Calculated properties

1. the reaction SiFCH3* → CH3* + SiF* on Si-terminated MnP-type RhSi(011) (axes b < a < c): harmonic transition-state theory on rev-vdW-DF2 (remark: this method missed its lab check on barriers) log10(k_1/s⁻¹), forward step, T = 200 °C 3.7, log10(k_1/s⁻¹), forward step, T = 300 °C 5.3, log10(k_1/s⁻¹), forward step, T = 400 °C 6.5, log10 of the reverse rate coefficient in s⁻¹ per surface site at 300 °C, for unit coverages of the reacting species 5.8
2. silicon vacancy on the silicon-terminated (010) face of ZrSi in the CrB structure, lowest-energy termination, no surface reconstruction: r2SCAN + transition-state theory with r2SCAN vibrations (remark: this method missed its lab check on pure metals' adatoms) log10 D of the defect itself, not weighted by its concentration, in cm²/s at 300 °C across [001] -21.8, log10 of the surface mass-transport diffusivity δD (cm³/s) at 100 °C across [001], stoichiometric crystal -60.3, log10 of the surface mass-transport diffusivity δD (cm³/s) at 300 °C across [001], stoichiometric crystal -42.6, log10 of the surface mass-transport diffusivity δD (cm³/s) at 400 °C across [001], stoichiometric crystal -37.7
3. the gas-phase reaction BiH2(OtBu) → BiH2(OH) + Me2C=CH2: transition-state theory on ωB97M(2)//PBE0-D3(BJ) (remark: not checked against measurements) log10 of the first-order rate coefficient at the high-pressure limit, in s⁻¹, at 200 °C -12.7, log10 of the first-order rate coefficient at the high-pressure limit, in s⁻¹, at 300 °C -8.1, log10 of the first-order rate coefficient at the high-pressure limit, in s⁻¹, at 400 °C -4.9
4. amorphous SiO2 network, one H2O molecule, one amorphous cell, at the diffusion path's bottleneck, nearest atom 2.11 Å from its center in the gas-free matrix, minimum penetrant–matrix distance H–O 1.79 Å: PBE0-D3(BJ) on r2SCAN+rVV10 geometries (remark: the same calculation in r2SCAN+rVV10 missed its lab check on average over such films; a learned potential made the glass) energy barrier for permeation from the gas phase to the highest saddle point on the most favourable path through the glass 0.23 eV, diffusion barrier (highest point on the lowest-barrier path through the glass, relative to the lowest-energy site) 0.60 eV
5. a free-standing (111) film of 8 cation layers cut from cubic P-43m ZrO2, bare, held to its symmetry: r2SCAN+rVV10 (remark: not checked against measurements; keeps its phase only while its symmetry is held) vertical distance from cation layer 7 to cation layer 8, counted from the face where the vacuum level is higher 2.900 Å
6. amorphous InGaZnO4 generated with a cooling rate of 270 K/ps, Zn atom (neighbours O at 1.98, 2.01, 2.07, 2.23 and 2.28 Å; nearest metal Zn at 2.82 Å; 2.43 Å from the defect) at interstitial H (charge 0; as H on metal; nearest metals Zn at 1.8 Å, Ga at 2.3 Å, Zn at 2.4 Å, Ga at 2.5 Å and Ga at 3.3 Å): DFT-r2SCAN (remark: a learned potential made the glass; the structure isn't a minimum in HSE06; this form is never the stable one in HSE06) local s spin magnetization inside the PAW sphere -0.002 electrons, p-orbital spin population in the atom's PAW sphere -0.002 electrons, d-orbital spin population in the atom's PAW sphere 0.001 electrons
7. an isolated pair of neutral N and W atoms, lowest electronic state found, relative to the separate atoms: scalar-relativistic CCSD(T) (remark: not checked against measurements) V(r = 0.5 Å) 769.9 eV, V(r = 0.6 Å) 423.6 eV
8. SiO2/Si0.5Ge0.5(001) system with the in-plane lattice parameter fixed to that of Si, O atom (bonded to 2 Si at 1.60 to 1.64 Å with an angle of 150°; 3.0 Å from the defect's centre; 4.2 Å into the amorphous SiO2 from the interface) at interstitial H (charge -1; 4.5 Å into the amorphous SiO2 from the interface) in a stack: PBEsol ΔSCF on HSE06 geometries (remark: atoms' shifts narrowly missed their lab check; one small model of the interface; the alloy is an ordered stand-in) O 1s core-electron binding energy shift (ΔCEBE), zeroed at the interior average of the amorphous SiO2 film without the defect -1.04 eV, initial-state contribution to the O 1s core-level shift relative to the mean line position inside defect-free amorphous SiO2 -0.83 eV, total minus initial-state O 1s BE shift, both measured from the mean line inside the amorphous SiO2 with the defect absent -0.21 eV
9. otherwise Cl-terminated Ge(001)-(2×1), reaction Si2H6(g) → Si2H5* + H* (dissociative adsorption) at the two atoms of one dimer (bare Ge and bare Ge), periodic surface cell, 2.56 nm²: r2SCAN+rVV10 d(Si-Ge) of the new bond, product 2.40 Å, d(H-Ge) of the new bond, product 1.53 Å
10. zincblende Ge0.5Si0.5, Na-on-Ge substitution: DFT-HSE06 (remark: not converged with the cell's size) E(−1/−2) - E_VBM 0.73 eV, E_CBM - E(−1/−2) 0.37 eV
11. amorphous form of Ga2O3, Ga atom (neighbours O at 1.81, 1.84, 1.86 and 1.95 Å; H at 1.94 Å; nearest metal Ga at 3.18 Å; 1.94 Å from the defect) at interstitial H (charge 0; as H on metal; nearest metals Ga at 1.8 Å, Ga at 1.9 Å, Ga at 2.4 Å, Ga at 2.9 Å and Ga at 3.0 Å): LAK on r2SCAN geometries (remark: a learned potential made the glass; the structure isn't a minimum in HSE06; the isotropic part lacks core polarization; this form is never the stable one in HSE06) A_iso(⁶⁹Ga) -53.3 MHz, smallest-magnitude principal component of the ⁶⁹Ga HFC tensor -43.5 MHz, ⁶⁹Ga hyperfine tensor eigenvalue of second-largest magnitude -56.6 MHz, largest-magnitude ⁶⁹Ga A-tensor principal component -59.7 MHz
12. loss of Cl⁻ from FeCl2(CO)3 on gas-phase electron attachment to leave neutral FeCl(CO)3: r2SCAN-D4//ωB97X-D3(BJ) (remark: not checked against measurements; a ground state's spin is unsure) minimum energy thermochemically required for the reaction at 0 K -1.61 eV
13. an adlayer of SiF on Si-terminated PtSi(011) (axes b < a < c), 1.58 nm² cell: RPBE//rev-vdW-DF2 (remark: not checked against measurements) integral formation energy per adsorbate at 0.6 nm⁻² coverage, vs. HF(g), SiH4(g) and H2(g) -1.00 eV, integral formation energy per adsorbate at 2.5 nm⁻² coverage, vs. HF(g), SiH4(g) and H2(g) -1.13 eV, integral formation energy per adsorbate at 7.6 nm⁻² coverage, vs. HF(g), SiH4(g) and H2(g) -1.05 eV, integral formation energy per adsorbate at 10.1 nm⁻² coverage, vs. HF(g), SiH4(g) and H2(g) -0.93 eV, integral formation energy per adsorbate at 11.4 nm⁻² coverage, vs. HF(g), SiH4(g) and H2(g) -0.73 eV, integral formation energy per adsorbate at 12.0 nm⁻² coverage, vs. HF(g), SiH4(g) and H2(g) -0.65 eV
14. the gas-phase reaction SiCl(CH3)3 + Si(OH)3(Si(OH)3) → Si(CH3)3(Si(OH)3) + SiCl(OH)3, second reactant: a molecular model of an oxygen vacancy, which is an Si-Si bond; surface modeled: silica: transition-state theory with Eckart tunneling on PW6B95-D3(BJ)//ωB97X-D3(BJ) (remark: not checked against measurements; another of the model's groups binds in the highest saddle, which may lie too low) log10 rate constant (cm3 molecule-1 s-1, 100 °C, high-P limit) -44.2, log10 rate constant (cm3 molecule-1 s-1, 200 °C, high-P limit) -38.5, log10 rate constant (cm3 molecule-1 s-1, 300 °C, high-P limit) -34.7, log10 rate constant (cm3 molecule-1 s-1, 400 °C, high-P limit) -32.0
15. GaN (space group P63mc), I2 stacking fault on (0001), under 3% compressive strain along the plane's normal, counting the work against that constant stress: LDA on r2SCAN geometries electron potential energy discontinuity at the fault, positive if higher on the cation-face side -0.261 eV
16. gas-phase reaction Mo(NH2)4 → Mo(NH2)3 + NH2: PBE0-D3(BJ) (remark: not checked against measurements) bond dissociation enthalpy, ΔH_298 281.5 kJ mol⁻¹, entropy change of the reaction at 298 K and 1 bar 184 J/(mol K)
17. tetragonal P42/nmc ZrO2 with Sr substituting 6.25% of the cation sites and charge-compensating vacancies on 3.12% of the O sites, epitaxially strained to the (111) plane of the polar phase at 0% biaxial strain, in its own lowest-energy orientation, single Zr30Sr2O62 SQS: r2SCAN+rVV10 (remark: this method missed its lab check) average low-frequency dielectric constant at constant strain 40.4, static ε^S_33 in the film frame, fourfold axis at ~55° to the film normal 35.3, minimum principal value of the static relative permittivity tensor at fixed strain 23.6, middle eigenvalue of the static dielectric tensor at fixed strain 45.8, highest principal static k value at fixed strain 51.7
18. clean NiAl(110), surface Al atom (bonded to 6 Ni and 4 Al, and to C of the adsorbate; level with the adsorbate-free surface's top heavy atom) beside reacted ZnMe2 (split into CH3Zn (on Al and Ni) and CH3 (on Al and Ni)), adsorbed at a surface density of 1.08 × 10¹⁴ per cm²: RPBE ΔSCF on r2SCAN+rVV10 geometries (remark: its lab check passed, but had no case like this; its calibration, in a metal, may not carry over; other products may be lower) binding energy E_b of the aluminum 2p3/2 level with respect to the Fermi energy after calibration to one experimental line 72.76 eV
19. OH-terminated a-WO3 (4.1 OH/nm²) as a model for tungsten native oxide, reaction [C5H13O2Si]* + Ru(tmm)(CO)3 → [C5H13O2Si]Ru(tmm)(CO)2* + CO (Ru(tmm)(CO)3 = tricarbonyl(trimethylenemethane)ruthenium) at a full inhibitor layer of trimethoxy(propyl)silane (bound by Si(nPr)(OMe)3 + H* → SiC5H13O2* + CH4O; 2.0 per nm²), less one molecule per cell,, simulation cell cross-section 1.46 nm²: rev-vdW-DF2//r2SCAN+rVV10 (remark: not checked against measurements; an unconfirmed saddle; one patch of a glass that a learned potential made) TS energy relative to separated reactants 1.23 eV, activation energy E_a referenced to the adsorbed state 1.98 eV
20. V_O in amorphous In-Ga-Zn-O (In:Ga:Zn = 3:1:1 at. ratio), 31 sampled electron trap sites, E_F at the CBM: HISS (remark: a learned potential made the glass; not checked against measurements) percentage of sites with q = 0 as the lowest-energy charge state 58 %, percentage of sites with q = +2 as the lowest-energy charge state 42 %
21. the gas-phase reaction Ga(OH)2 → Ga(OH) + OH: a collision-limit estimate on PBE0-D3(BJ) (remark: not checked against measurements) log10 of an upper bound on the high-pressure rate constant in s⁻¹ at 200 °C -6.2, log10 of an upper bound on the high-pressure rate constant in s⁻¹ at 300 °C -2.1, log10 of an upper bound on the high-pressure rate constant in s⁻¹ at 400 °C 0.7
22. monoclinic HfO2, F-on-O substitution, O site with 3 Hf ligands, mean bond length 2.08 Å, net spin moment 1 μB when the charge is 0 and 0 μB when it is -1: DFT-HSE06 (remark: such energies were too low in their lab check) vertical optical transition energy for electron ionization at q = -1 0.85 eV
23. the second transition state in the aqueous cleavage of the Si-Si bond of Si(OH)3-SiH3 (a cluster model of silicon) by NH2O⁻, 3 further explicit waters, etchant at 1 mol/L, associative path; at this point: Si-Si breaks: B3LYP-D4/C-PCM Si-Si bond distance (bond to the leaving group) 3.067 Å, magnitude of the imaginary frequency ν‡ 132 cm⁻¹
24. the gas-phase reaction AlH2Et → AlHEt + H: a collision-limit estimate on r2SCAN-D4//PBE0-D3(BJ) (remark: not checked against measurements) log10 of an upper bound on the high-pressure rate constant in s⁻¹ at 200 °C -20.6, log10 of an upper bound on the high-pressure rate constant in s⁻¹ at 300 °C -14.1, log10 of an upper bound on the high-pressure rate constant in s⁻¹ at 400 °C -9.5